Relaxed structures from a DFT study of a Si dangling bond (backed by three O) near the interface of SiO2 on Si(110)

They can include metastable forms and reference structures, such as a clean host or a free molecule. Learned potentials proposed many of the starting structures, and made any amorphous part.

A reaction's end (H7O74Si152, net moment 1 μB), relaxed in r2SCAN:
233
Lattice="10.8886 0 0 0 11.5491 0 -0.1241 0.8352 31.0585" pbc="T T T"
Si 1.533 4.09 0.541
Si 1.511 0.31 0.617
Si 7.967 6.09 0.649
Si 7.94 2.159 0.663
Si 2.878 6.034 0.701
Si 1.456 7.89 0.673
Si 2.737 9.864 0.708
Si 6.642 0.205 0.836
Si 2.915 2.194 0.773
Si 8.083 9.921 0.807
Si 6.686 4.135 0.86
Si 6.688 8.038 0.861
Si 0.037 4.113 2.437
Si 0.022 0.291 2.496
Si 9.516 2.195 2.455
Si 9.529 6.039 2.454
Si 0.006 7.955 2.549
Si 9.549 9.903 2.625
Si 4.08 6.038 2.715
Si 4 9.882 2.699
Si 5.357 0.244 2.765
Si 4.063 2.202 2.792
Si 5.408 4.117 2.79
Si 5.388 7.993 2.781
Si 1.301 0.277 4.509
Si 8.191 2.191 4.462
Si 1.295 4.123 4.476
Si 8.195 6.039 4.46
Si 1.304 7.961 4.533
Si 6.825 0.265 4.58
Si 2.644 2.201 4.619
Si 6.844 4.117 4.603
Si 2.659 6.041 4.567
Si 6.835 7.967 4.602
Si 2.642 9.894 4.584
Si 8.189 9.895 4.56
Si 9.505 2.192 6.426
Si 10.855 4.122 6.426
Si 9.502 6.047 6.429
Si 5.429 0.272 6.48
Si 10.861 0.271 6.457
Si 4.062 2.199 6.495
Si 5.437 4.119 6.492
Si 4.063 6.039 6.466
Si 5.43 7.966 6.493
Si 10.86 7.965 6.473
Si 4.061 9.894 6.473
Si 9.512 9.893 6.494
Si 1.349 0.269 8.379
Si 6.776 0.27 8.404
Si 2.705 2.197 8.409
Si 8.137 2.195 8.355
Si 1.341 4.12 8.354
Si 6.78 4.12 8.414
Si 2.708 6.042 8.39
Si 8.134 6.048 8.359
Si 1.349 7.967 8.389
Si 6.773 7.97 8.423
Si 2.71 9.893 8.406
Si 8.135 9.893 8.403
Si 4.057 2.196 10.332
Si 9.505 2.193 10.274
Si -0.027 4.124 10.275
Si 5.418 4.121 10.334
Si 4.061 6.046 10.319
Si 9.503 6.05 10.276
Si -0.015 7.969 10.316
Si 4.058 9.893 10.343
Si 9.511 9.891 10.312
Si -0.021 11.817 10.302
Si 5.416 11.818 10.325
Si 5.421 7.972 10.352
Si 2.678 2.195 12.237
Si 8.141 2.191 12.197
Si 1.329 4.129 12.204
Si 6.788 4.123 12.245
Si 2.697 6.05 12.233
Si 8.146 6.052 12.203
Si 8.159 9.893 12.237
Si 1.329 11.812 12.238
Si 6.789 11.807 12.233
Si 1.334 7.973 12.258
Si 6.785 7.981 12.278
Si 2.697 9.896 12.272
Si 4.068 2.18 14.131
Si 9.518 2.189 14.097
Si -0.029 4.121 14.124
Si 4.082 6.066 14.138
Si 9.498 6.058 14.12
Si 5.415 11.818 14.146
Si 5.41 4.11 14.159
Si -0.021 7.974 14.194
Si 5.414 7.993 14.212
Si 4.035 9.901 14.225
Si 9.497 9.888 14.174
Si -0.024 11.813 14.169
Si 8.201 2.195 16.022
Si 1.458 4.103 15.951
Si 2.716 6.062 16.035
Si 8.063 6.053 15.979
Si 2.771 2.163 16.074
Si 6.778 4.093 16.069
Si 8.072 9.904 16.055
Si 1.324 11.847 16.111
Si 6.775 11.851 16.058
Si 1.303 7.966 16.159
Si 6.697 7.988 16.197
Si 2.671 9.898 16.182
Si 0.158 4.189 17.839
Si 9.494 5.942 17.791
Si 9.624 2.323 17.917
Si 4.116 2.183 18.024
Si 5.454 4.112 18.035
Si 4.021 5.982 17.981
Si 10.677 7.96 18
Si 9.415 9.96 17.954
Si -0.053 11.82 18.043
Si 5.454 11.798 18.007
Si 5.275 7.938 18.169
Si 3.984 9.977 18.175
O 8.571 2.76 19.114
O 8.574 5.522 19.103
H 3.206 2.185 19.209
O 0.976 4.333 19.279
O 3.073 5.941 19.326
O 8.534 10.084 19.348
O 6.437 11.716 19.326
O 6.367 4.138 19.42
O 0.847 11.608 19.408
O 6.082 7.666 19.601
O 3.119 10.293 19.559
Si 7.961 4.144 19.703
Si 1.872 5.322 20.203
Si 0.259 7.917 20.289
Si 7.438 10.851 20.252
Si 1.75 10.657 20.366
O 1.001 6.553 20.786
O 1.046 9.257 20.755
H 9.819 7.947 20.926
Si 6.101 8.195 21.124
O 6.658 9.713 21.096
O 8.369 4.133 21.241
O 8.108 11.893 21.288
O 2.451 4.484 21.443
O 4.619 8.242 21.791
O 1.922 11.448 21.754
O 6.971 7.219 22.101
O 4.919 3.97 22.305
O 3.09 2.078 22.361
Si 3.33 3.671 22.497
O 6.643 2.052 22.739
Si 8.727 4.633 22.713
Si 7.71 0.844 22.778
O 9.193 6.191 22.801
Si 2.069 0.973 22.951
Si 6.069 3.439 23.33
O 9.926 3.738 23.298
Si 8.092 7.286 23.288
O 0.709 1.72 23.424
Si 4.437 8.348 23.399
O 7.312 4.465 23.508
O 8.4 8.88 23.465
O 7.001 11.177 23.534
O 9.053 1.256 23.556
O 3.184 9.276 23.775
Si 10.206 2.294 23.979
O 2.911 4.047 24.027
O 4.122 6.865 23.993
O 5.804 8.944 24.05
Si 7.211 9.743 24.2
O 2.662 11.776 24.263
H 0.364 9.201 24.631
O 0.775 10.067 24.656
O 5.326 3.301 24.773
O 7.823 6.844 24.847
Si 2.376 10.263 24.775
H 7.654 2.683 25.11
Si 3.877 3.789 25.312
Si 3.593 6.682 25.518
O 10.151 2.521 25.598
O 1.988 6.948 25.599
O 7.582 9.967 25.755
O 10.285 7.151 25.917
O 9.062 4.877 26.15
O 3.974 5.215 26.081
Si 8.805 6.478 26.083
O 6.53 0.829 26.328
O 3.255 2.667 26.277
O 2.876 10.021 26.303
O 4.342 7.812 26.381
H 7.092 1.532 26.685
Si 0.812 7.022 26.701
Si 9.484 3.437 26.754
Si 6.755 10.87 26.829
O 5.329 10.189 27.023
Si 4.058 9.24 27.086
O 8.134 7.052 27.433
O 8.154 2.784 27.46
O 1.391 1.287 27.579
Si 2.668 2.264 27.713
O 0.896 5.738 27.652
O 1.039 8.285 27.67
O 10.488 3.579 28.016
O 7.504 10.833 28.261
O 9.883 12.001 28.355
O 2.196 3.612 28.489
O 9.717 9.396 28.506
O 3.772 1.484 28.608
Si 0.821 4.454 28.605
O 3.822 8.852 28.646
O 7.425 4.964 28.727
Si 7.478 3.373 28.827
Si 7.426 6.566 28.794
Si 0.562 12.102 28.752
O 5.956 2.861 28.889
O 5.907 7.126 28.873
Si 0.394 9.156 28.85
O 1.139 10.595 28.924
Si 8.96 10.773 28.897
Si 4.754 7.972 29.644
Si 4.819 2.054 29.696
O 8.336 2.922 30.132
O 8.3 7.007 30.098
O 0.689 1.317 30.178
O 0.587 4.87 30.151
O 0.516 8.477 30.309
O 5.544 0.887 30.548
O 3.78 6.963 30.457
O 8.887 10.857 30.506
O 5.511 8.986 30.648
H 3.556 10.707 30.626
O 4.01 3.023 30.708
H 5.608 5.014 30.781

A reaction's end (H7O74Si152, net moment 1 μB), relaxed in r2SCAN:
233
Lattice="10.8886 0 0 0 11.5491 0 -0.1241 0.8352 31.0585" pbc="T T T"
Si 1.509 4.085 0.546
Si 1.497 0.297 0.615
Si 7.92 2.137 0.657
Si 2.854 6.036 0.671
Si 7.959 6.054 0.654
Si 1.419 7.883 0.679
Si 2.716 9.846 0.713
Si 6.62 0.188 0.846
Si 2.89 2.186 0.776
Si 8.062 9.906 0.832
Si 6.663 4.112 0.858
Si 6.691 8.011 0.869
Si 9.503 2.179 2.443
Si 0.026 4.096 2.446
Si 0.009 0.275 2.493
Si 9.513 6.017 2.459
Si 10.875 7.934 2.559
Si 9.539 9.887 2.632
Si 4.053 6.019 2.691
Si 3.982 9.858 2.699
Si 5.332 0.225 2.769
Si 4.037 2.183 2.792
Si 5.382 4.095 2.785
Si 5.372 7.967 2.776
Si 1.29 0.261 4.506
Si 8.174 2.176 4.454
Si 1.285 4.107 4.48
Si 8.177 6.022 4.463
Si 1.293 7.943 4.534
Si 6.812 0.252 4.577
Si 2.628 2.184 4.625
Si 6.827 4.103 4.596
Si 2.647 6.023 4.56
Si 6.821 7.951 4.599
Si 2.627 9.874 4.587
Si 8.171 9.879 4.561
Si 9.497 2.186 6.418
Si 10.847 4.113 6.429
Si 9.493 6.038 6.427
Si 5.423 0.265 6.483
Si 10.851 0.261 6.455
Si 4.058 2.196 6.494
Si 5.431 4.113 6.492
Si 4.059 6.037 6.457
Si 5.424 7.959 6.496
Si 10.852 7.953 6.475
Si 4.056 9.89 6.471
Si 9.504 9.886 6.491
Si 1.342 4.125 8.349
Si 1.349 0.274 8.37
Si 6.78 0.274 8.4
Si 2.701 2.199 8.407
Si 8.136 2.196 8.353
Si 6.783 4.124 8.405
Si 2.706 6.044 8.384
Si 8.132 6.049 8.36
Si 1.352 7.971 8.385
Si 6.777 7.975 8.418
Si 2.708 9.896 8.405
Si 8.134 9.896 8.404
Si -0.012 0.279 10.298
Si 5.424 0.28 10.323
Si 4.065 2.208 10.322
Si 9.515 2.205 10.267
Si -0.02 4.134 10.275
Si 5.425 4.13 10.326
Si 4.07 6.058 10.306
Si 9.513 6.064 10.273
Si -0.007 7.98 10.314
Si 5.428 7.981 10.348
Si 4.068 9.905 10.334
Si 9.523 9.904 10.303
Si 2.693 2.214 12.231
Si 8.155 2.209 12.194
Si 1.344 4.149 12.199
Si 6.802 4.142 12.231
Si 2.711 6.066 12.225
Si 8.158 6.069 12.202
Si 1.351 7.992 12.248
Si 8.17 9.91 12.228
Si 1.346 11.833 12.229
Si 6.804 11.828 12.226
Si 6.8 8.001 12.266
Si 2.711 9.913 12.265
Si 4.088 2.206 14.123
Si 9.538 2.214 14.095
Si -0.01 4.145 14.123
Si 5.43 4.136 14.147
Si 4.102 6.09 14.127
Si 9.517 6.081 14.119
Si 5.437 11.844 14.144
Si -0.005 7.996 14.185
Si 5.434 8.016 14.202
Si 4.057 9.928 14.215
Si 9.518 9.913 14.16
Si -0.006 11.837 14.161
Si 8.228 2.223 16.029
Si 1.476 4.129 15.954
Si 2.735 6.087 16.027
Si 8.095 6.076 15.992
Si 8.098 9.928 16.044
Si 2.787 2.187 16.065
Si 6.805 4.119 16.051
Si 1.323 7.99 16.147
Si 1.339 11.871 16.104
Si 6.801 11.877 16.057
Si 6.726 8.012 16.184
Si 2.688 9.921 16.168
Si 9.52 5.957 17.815
Si 9.649 2.35 17.929
Si 0.191 4.21 17.855
Si 9.437 9.976 17.941
Si 4.136 2.204 18.009
Si 5.475 4.13 18.002
Si 4.046 6 17.964
Si 10.705 7.981 17.998
Si -0.035 11.841 18.038
Si 5.467 11.815 17.995
Si 5.297 7.958 18.14
Si 4.001 9.993 18.153
H 3.239 2.216 19.206
O 8.62 2.779 19.161
O 8.624 5.536 19.155
O 1.011 4.356 19.306
O 3.128 5.949 19.339
O 8.537 10.076 19.338
O 6.428 11.714 19.344
O 6.386 4.156 19.395
O 0.864 11.634 19.414
O 6.105 7.682 19.586
O 3.139 10.297 19.551
Si 7.97 4.16 19.708
Si 1.914 5.353 20.207
Si 7.442 10.838 20.231
Si 0.294 7.943 20.28
Si 1.774 10.675 20.348
O 1.054 6.59 20.796
O 1.061 9.29 20.778
H 9.86 7.954 20.941
Si 6.111 8.195 21.104
O 6.683 9.709 21.123
O 8.265 4.141 21.285
O 8.12 11.873 21.285
O 2.493 4.536 21.479
O 1.97 11.475 21.742
O 4.626 8.241 21.777
O 6.961 7.213 22.108
O 3.114 2.119 22.396
O 4.955 4.014 22.388
Si 3.355 3.712 22.527
Si 7.716 0.843 22.748
Si 8.731 4.61 22.729
O 6.616 2.021 22.753
O 9.182 6.171 22.822
Si 2.097 0.987 22.94
O 9.977 3.736 23.253
Si 8.089 7.28 23.279
O 0.722 1.699 23.441
Si 6.098 3.414 23.366
Si 4.432 8.348 23.375
O 8.404 8.879 23.454
O 9.031 1.289 23.551
O 7.382 4.362 23.633
O 7.005 11.207 23.57
O 3.174 9.269 23.758
Si 10.216 2.297 23.952
O 4.132 6.871 23.993
O 5.792 8.966 24.04
O 2.957 4.065 24.074
Si 7.206 9.737 24.157
O 2.696 11.782 24.256
H 0.373 9.225 24.419
O 0.765 10.078 24.615
Si 2.365 10.268 24.74
O 5.36 3.176 24.83
O 7.811 6.861 24.845
Si 3.92 3.79 25.349
Si 3.641 6.694 25.53
O 10.091 2.519 25.572
O 2.034 6.911 25.659
O 7.584 9.988 25.728
H 6.048 1.36 25.801
O 10.293 7.112 25.886
O 9.013 4.864 26.139
O 4.09 5.231 26.08
Si 8.799 6.476 26.074
O 3.294 2.677 26.322
O 4.39 7.87 26.346
O 2.839 10.021 26.278
O 6.737 0.952 26.358
Si 9.455 3.435 26.733
Si 0.804 6.993 26.708
H 7.356 1.727 26.818
Si 6.77 10.836 26.812
O 5.266 10.369 26.887
Si 4.057 9.292 27.045
O 8.073 2.736 27.389
O 8.141 7.05 27.429
O 1.362 1.282 27.547
O 0.826 5.695 27.642
Si 2.634 2.256 27.731
O 1.003 8.253 27.682
O 10.405 3.555 28.028
O 7.488 10.898 28.223
O 9.857 12.01 28.339
O 2.132 3.598 28.484
O 9.673 9.405 28.48
O 3.729 1.455 28.616
Si 0.752 4.431 28.625
O 7.383 4.935 28.625
O 3.904 8.929 28.605
Si 0.545 12.095 28.736
O 5.9 2.814 28.817
Si 7.41 3.357 28.814
Si 7.409 6.541 28.778
O 5.895 7.118 28.834
Si 0.35 9.145 28.847
O 1.105 10.581 28.87
Si 8.947 10.786 28.906
Si 4.763 7.986 29.627
Si 4.782 2.032 29.706
O 8.281 2.899 30.088
O 8.282 6.939 30.084
O 0.682 1.301 30.155
O 0.527 4.845 30.159
O 0.457 8.494 30.31
O 3.737 7.005 30.398
O 5.538 0.874 30.53
O 8.836 10.863 30.495
O 5.546 8.977 30.622
H 3.527 10.677 30.621
O 3.985 3.021 30.691
H 5.612 5 30.752

A reaction's end (H7O74Si152, net moment 1 μB), relaxed in r2SCAN:
233
Lattice="10.8886 0 0 0 11.5491 0 -0.1241 0.8352 31.0585" pbc="T T T"
Si 1.529 4.108 0.533
Si 1.51 0.325 0.619
Si 7.934 2.168 0.64
Si 7.965 6.096 0.641
Si 2.872 6.056 0.682
Si 1.442 7.907 0.675
Si 2.731 9.877 0.706
Si 6.635 0.217 0.834
Si 2.913 2.21 0.767
Si 8.071 9.929 0.811
Si 6.681 4.144 0.85
Si 6.684 8.043 0.862
Si 9.511 2.207 2.439
Si 0.035 4.124 2.433
Si 0.019 0.303 2.495
Si 9.525 6.048 2.45
Si 0 7.966 2.553
Si 9.546 9.915 2.622
Si 4.073 6.048 2.701
Si 3.997 9.891 2.695
Si 5.351 0.257 2.762
Si 4.057 2.215 2.789
Si 5.405 4.128 2.783
Si 5.383 8 2.78
Si 1.298 0.287 4.508
Si 8.188 2.201 4.452
Si 1.291 4.132 4.474
Si 8.193 6.048 4.457
Si 1.302 7.97 4.533
Si 6.821 0.276 4.576
Si 2.64 2.211 4.617
Si 6.84 4.127 4.598
Si 2.656 6.048 4.559
Si 6.833 7.976 4.6
Si 2.64 9.903 4.581
Si 8.185 9.905 4.557
Si 9.502 2.199 6.42
Si 10.852 4.129 6.425
Si 9.499 6.054 6.428
Si 5.427 0.28 6.478
Si 10.858 0.279 6.456
Si 4.06 2.207 6.493
Si 5.436 4.127 6.489
Si 4.061 6.046 6.46
Si 5.428 7.973 6.491
Si 10.858 7.972 6.472
Si 4.059 9.902 6.471
Si 9.509 9.901 6.491
Si 1.347 0.276 8.377
Si 6.775 0.276 8.403
Si 2.703 2.204 8.407
Si 8.137 2.201 8.353
Si 1.339 4.126 8.354
Si 6.779 4.126 8.411
Si 2.707 6.048 8.386
Si 8.134 6.054 8.359
Si 1.348 7.972 8.389
Si 6.772 7.975 8.421
Si 2.709 9.899 8.405
Si 8.134 9.899 8.402
Si 4.056 2.2 10.331
Si 9.505 2.197 10.274
Si -0.028 4.128 10.278
Si 5.418 4.125 10.331
Si 4.06 6.05 10.315
Si 9.503 6.054 10.279
Si -0.015 7.973 10.317
Si 4.058 9.897 10.342
Si 9.51 9.895 10.312
Si -0.021 11.821 10.301
Si 5.416 11.823 10.325
Si 5.42 7.976 10.35
Si 2.679 2.197 12.238
Si 8.142 2.194 12.199
Si 1.329 4.131 12.208
Si 6.788 4.125 12.243
Si 2.697 6.052 12.231
Si 8.146 6.054 12.208
Si 8.159 9.895 12.238
Si 1.329 11.815 12.238
Si 6.788 11.81 12.234
Si 1.335 7.976 12.26
Si 6.786 7.983 12.276
Si 2.698 9.899 12.273
Si 4.069 2.181 14.131
Si 9.52 2.19 14.101
Si -0.027 4.121 14.13
Si 4.082 6.066 14.137
Si 9.499 6.058 14.128
Si 5.418 11.819 14.15
Si 5.411 4.111 14.157
Si -0.021 7.974 14.197
Si 5.417 7.992 14.209
Si 4.037 9.902 14.225
Si 9.498 9.889 14.175
Si -0.022 11.813 14.168
Si 8.208 2.196 16.032
Si 1.457 4.102 15.962
Si 8.072 6.049 15.994
Si 2.714 6.062 16.033
Si 2.77 2.162 16.074
Si 6.782 4.091 16.066
Si 8.078 9.904 16.059
Si 1.325 11.845 16.11
Si 6.781 11.851 16.062
Si 1.3 7.964 16.164
Si 6.705 7.986 16.191
Si 2.671 9.894 16.181
Si 9.498 5.935 17.817
Si 9.631 2.324 17.933
Si 0.171 4.188 17.862
Si 4.117 2.177 18.021
Si 5.451 4.107 18.023
Si 4.026 5.982 17.972
Si 10.679 7.958 18.014
Si 9.418 9.959 17.963
Si -0.048 11.817 18.045
Si 5.455 11.793 18.007
Si 5.287 7.932 18.156
Si 3.991 9.969 18.169
O 8.58 2.756 19.134
O 8.588 5.511 19.136
H 3.209 2.184 19.208
O 0.997 4.331 19.3
O 3.083 5.95 19.32
O 6.431 11.705 19.332
O 6.364 4.133 19.406
O 8.54 10.092 19.359
O 0.86 11.602 19.404
O 6.108 7.654 19.578
O 3.128 10.278 19.554
Si 7.952 4.135 19.718
Si 1.898 5.327 20.215
Si 0.275 7.917 20.301
Si 7.434 10.845 20.261
Si 1.764 10.655 20.362
O 1.024 6.556 20.798
O 1.055 9.261 20.766
H 9.837 7.94 20.945
Si 6.124 8.166 21.107
O 6.66 9.692 21.093
O 8.296 4.114 21.271
O 8.086 11.892 21.304
O 2.504 4.507 21.454
O 1.953 11.458 21.74
O 4.639 8.181 21.773
O 7.006 7.188 22.072
O 3.092 2.097 22.376
O 4.956 3.971 22.362
Si 3.36 3.685 22.523
Si 8.74 4.585 22.73
Si 7.694 0.819 22.804
O 6.597 1.997 22.806
O 9.203 6.144 22.807
Si 2.086 0.971 22.949
O 9.982 3.707 23.244
Si 8.114 7.256 23.271
O 0.71 1.671 23.442
Si 6.085 3.405 23.395
Si 4.461 8.308 23.379
O 8.438 8.846 23.447
O 7.023 11.122 23.542
O 9.027 1.272 23.571
O 7.382 4.358 23.605
O 3.236 9.272 23.745
Si 10.212 2.278 23.972
O 4.118 6.842 23.998
O 5.841 8.878 24.017
O 2.932 4.057 24.051
Si 7.237 9.686 24.192
O 2.69 11.763 24.251
H 0.408 9.152 24.541
O 0.808 10.023 24.56
Si 2.401 10.244 24.736
O 5.343 3.301 24.84
O 7.827 6.834 24.834
Si 3.886 3.801 25.345
Si 3.605 6.694 25.532
O 10.122 2.539 25.582
O 2.002 6.974 25.62
O 7.576 9.884 25.757
H 9.917 11.235 25.821
O 10.29 7.171 25.911
O 9.079 4.895 26.141
O 3.975 5.23 26.112
Si 8.811 6.491 26.074
O 6.674 0.819 26.197
O 3.242 2.679 26.296
O 2.857 10.001 26.277
O 4.375 7.835 26.366
H 7.171 1.539 26.613
Si 9.479 3.454 26.747
Si 0.811 7.036 26.708
Si 6.778 10.877 26.776
O 5.309 10.273 26.949
Si 4.076 9.272 27.054
O 8.127 2.812 27.417
O 8.137 7.058 27.426
O 1.366 1.302 27.584
O 0.884 5.738 27.642
Si 2.647 2.271 27.727
O 1.027 8.287 27.694
O 10.472 3.583 28.019
O 7.483 10.848 28.232
O 9.856 12.029 28.379
O 2.178 3.618 28.506
O 9.697 9.416 28.495
O 3.746 1.483 28.621
Si 0.804 4.463 28.607
O 3.857 8.9 28.62
O 7.395 4.971 28.711
Si 7.454 3.379 28.796
Si 7.421 6.573 28.783
Si 0.539 12.119 28.761
O 5.935 2.854 28.859
O 5.908 7.149 28.864
Si 0.369 9.173 28.855
O 1.116 10.611 28.924
Si 8.932 10.788 28.889
Si 4.756 8.002 29.629
Si 4.808 2.057 29.692
O 8.312 2.926 30.102
O 0.569 4.888 30.15
O 8.297 7.005 30.09
O 0.677 1.333 30.186
O 0.482 8.505 30.321
O 3.762 7.002 30.429
O 5.539 0.895 30.544
O 8.851 10.858 30.497
O 5.511 9.002 30.648
H 3.547 10.715 30.621
O 4.012 3.035 30.706
H 5.599 5.034 30.775

A reaction's end (H7O74Si152, net moment 1 μB), relaxed in r2SCAN:
233
Lattice="10.8886 0 0 0 11.5491 0 -0.1241 0.8352 31.0585" pbc="T T T"
Si 1.535 4.097 0.541
Si 1.512 0.322 0.62
Si 7.937 2.171 0.641
Si 7.965 6.101 0.644
Si 2.874 6.046 0.691
Si 1.448 7.901 0.667
Si 2.733 9.874 0.705
Si 6.641 0.22 0.837
Si 2.919 2.202 0.777
Si 8.077 9.935 0.8
Si 6.683 4.146 0.85
Si 6.687 8.05 0.859
Si 9.511 2.205 2.442
Si 0.035 4.12 2.435
Si 0.019 0.301 2.494
Si 9.527 6.047 2.451
Si 0.005 7.962 2.548
Si 9.549 9.91 2.615
Si 4.077 6.048 2.707
Si 3.998 9.89 2.696
Si 5.354 0.254 2.765
Si 4.064 2.213 2.795
Si 5.41 4.128 2.784
Si 5.387 8.002 2.779
Si 1.299 0.285 4.507
Si 8.19 2.198 4.454
Si 1.293 4.13 4.474
Si 8.195 6.046 4.458
Si 1.304 7.968 4.531
Si 6.824 0.272 4.577
Si 2.642 2.209 4.619
Si 6.842 4.125 4.6
Si 2.658 6.047 4.562
Si 6.835 7.974 4.6
Si 2.641 9.901 4.582
Si 8.188 9.902 4.553
Si 9.503 2.197 6.421
Si 10.853 4.127 6.425
Si 9.501 6.052 6.428
Si 5.429 0.277 6.478
Si 10.859 0.276 6.455
Si 4.062 2.204 6.494
Si 5.437 4.124 6.49
Si 4.062 6.044 6.463
Si 5.429 7.971 6.491
Si 10.859 7.97 6.471
Si 4.06 9.899 6.471
Si 9.511 9.898 6.489
Si 1.347 0.272 8.377
Si 6.776 0.273 8.403
Si 2.704 2.2 8.407
Si 8.137 2.198 8.353
Si 1.34 4.123 8.353
Si 6.779 4.123 8.412
Si 2.708 6.045 8.387
Si 8.134 6.051 8.359
Si 1.349 7.97 8.388
Si 6.772 7.972 8.421
Si 2.709 9.896 8.404
Si 8.135 9.896 8.399
Si 4.056 2.197 10.331
Si 9.505 2.194 10.274
Si -0.028 4.125 10.276
Si 5.418 4.122 10.331
Si 4.06 6.047 10.317
Si 9.502 6.052 10.278
Si -0.015 7.97 10.315
Si 4.058 9.894 10.342
Si 9.51 9.892 10.309
Si -0.022 11.818 10.3
Si 5.416 11.82 10.325
Si 5.42 7.973 10.351
Si 2.678 2.194 12.237
Si 8.142 2.19 12.199
Si 1.329 4.128 12.206
Si 6.787 4.122 12.242
Si 2.697 6.049 12.232
Si 8.146 6.051 12.206
Si 8.158 9.891 12.235
Si 1.329 11.811 12.237
Si 6.788 11.807 12.233
Si 1.334 7.972 12.258
Si 6.785 7.979 12.277
Si 2.697 9.895 12.272
Si 4.068 2.177 14.13
Si 9.518 2.186 14.101
Si -0.029 4.118 14.127
Si 4.081 6.062 14.138
Si 9.498 6.055 14.125
Si 5.417 11.815 14.148
Si 5.409 4.107 14.156
Si -0.021 7.97 14.195
Si 5.415 7.989 14.212
Si 4.035 9.898 14.224
Si 9.497 9.885 14.173
Si -0.024 11.809 14.167
Si 8.204 2.191 16.03
Si 1.456 4.099 15.958
Si 8.068 6.046 15.99
Si 2.713 6.058 16.035
Si 2.768 2.157 16.072
Si 6.781 4.087 16.063
Si 8.075 9.897 16.055
Si 1.321 11.841 16.109
Si 6.779 11.846 16.059
Si 1.3 7.961 16.162
Si 6.7 7.981 16.197
Si 2.669 9.892 16.18
Si 9.496 5.932 17.809
Si 9.625 2.319 17.931
Si 0.164 4.181 17.853
Si 4.116 2.174 18.018
Si 5.451 4.102 18.019
Si 4.023 5.974 17.977
Si 10.681 7.951 18.011
Si 9.416 9.949 17.957
Si -0.055 11.811 18.042
Si 5.455 11.79 18.004
Si 5.278 7.93 18.165
Si 3.988 9.968 18.168
O 8.584 2.756 19.14
O 8.584 5.512 19.128
H 3.211 2.179 19.208
O 0.986 4.322 19.292
O 3.086 5.926 19.329
O 6.433 11.705 19.329
O 6.364 4.128 19.403
O 8.531 10.074 19.35
O 0.849 11.593 19.403
O 6.085 7.658 19.598
O 3.127 10.283 19.553
Si 7.951 4.137 19.714
Si 1.889 5.309 20.213
Si 0.276 7.906 20.299
Si 7.435 10.841 20.252
Si 1.758 10.648 20.358
O 1.023 6.543 20.797
O 1.061 9.249 20.762
H 9.839 7.934 20.944
Si 6.1 8.184 21.122
O 6.658 9.702 21.1
O 8.291 4.127 21.269
O 8.105 11.887 21.286
O 2.479 4.469 21.45
O 1.938 11.453 21.738
O 4.615 8.227 21.785
O 6.964 7.204 22.104
O 4.944 3.971 22.344
O 3.113 2.069 22.401
Si 3.351 3.666 22.518
Si 8.726 4.611 22.726
Si 7.718 0.834 22.777
O 6.62 2.015 22.771
O 9.182 6.172 22.798
Si 2.059 0.968 22.945
O 9.964 3.738 23.252
Si 8.091 7.273 23.285
O 0.702 1.716 23.402
Si 6.086 3.415 23.363
Si 4.434 8.34 23.392
O 8.407 8.865 23.454
O 7.029 11.159 23.539
O 9.041 1.284 23.554
O 7.359 4.388 23.592
O 3.181 9.27 23.764
Si 10.209 2.305 23.968
O 2.932 4.051 24.045
O 4.122 6.861 23.998
O 5.803 8.94 24.035
Si 7.219 9.718 24.198
O 2.597 11.748 24.27
H 4.813 12.072 24.441
O 0.748 10.003 24.645
H 0.33 9.14 24.686
O 5.339 3.252 24.808
O 7.827 6.845 24.847
Si 2.342 10.223 24.77
Si 3.893 3.79 25.332
Si 3.608 6.686 25.529
O 10.138 2.541 25.575
O 2.005 6.955 25.622
H 5.896 1.123 25.72
O 7.571 9.935 25.757
O 10.296 7.181 25.913
O 9.107 4.899 26.13
O 4.002 5.219 26.089
Si 8.82 6.488 26.081
O 6.622 0.858 26.297
O 3.276 2.659 26.289
O 2.858 10.001 26.295
O 4.365 7.823 26.377
Si 0.815 7.041 26.714
Si 9.49 3.45 26.75
Si 6.745 10.884 26.795
O 5.305 10.229 27.011
Si 4.056 9.247 27.082
O 8.163 2.839 27.438
O 8.146 7.054 27.433
O 1.393 1.305 27.584
Si 2.672 2.275 27.728
O 0.897 5.763 27.671
O 1.029 8.309 27.677
O 10.523 3.579 27.994
O 7.498 10.889 28.217
O 9.882 12.036 28.353
O 2.217 3.637 28.486
O 9.702 9.432 28.492
O 3.77 1.484 28.618
Si 0.831 4.464 28.605
O 3.824 8.864 28.641
O 7.4 4.976 28.742
Si 7.471 3.376 28.792
Si 7.427 6.573 28.792
Si 0.557 12.126 28.756
O 5.943 2.876 28.88
O 5.913 7.154 28.864
Si 0.374 9.184 28.85
O 1.129 10.617 28.927
Si 8.944 10.814 28.876
Si 4.755 7.986 29.641
Si 4.825 2.063 29.697
O 8.322 2.925 30.112
O 8.301 7.022 30.095
O 0.69 1.34 30.181
O 0.589 4.867 30.152
O 0.49 8.503 30.31
O 3.778 6.974 30.448
O 5.547 0.894 30.548
O 8.855 10.884 30.484
H 3.551 10.718 30.622
O 4.011 3.027 30.711
O 5.505 9 30.65
H 5.594 5.033 30.782
